Computed values

| Crystal | Space group | Functional | Result |
|---|---|---|---|
| Ti₂W₂N₃ (titanium tungsten nitride) | I4/mmm, no. 139 | PET-OMat-S (machine-learned potential) | elastic constant C44 127.0 GPa; Poisson's ratio from the Hill-averaged bulk and shear moduli 0.263; polycrystalline longitudinal sound velocity 6.916 km s⁻¹; transverse sound velocity v_t of the polycrystalline aggregate 3.920 km s⁻¹; Θ_D (elastic) 587.4 K |
| PrAgAl₃ intermetallic | I4mm, no. 107 | PBEsol | electronic density of states near the Fermi level (within about 0.2 eV) 1.782 states/eV per atom; spin polarization near E_F 81.88 %; maximum atom-resolved spin moment 2.092 μ_B |